With PET-OMAD-S (machine-learned potential), we obtain for Br substituting for S in PbS2 in I4/mcm (1 in 16) an energy of substitution of 0.23 eV.
Calculations on SnSiGe2 in Pm with HSEsol yield a theoretical Eg of 0.26 eV.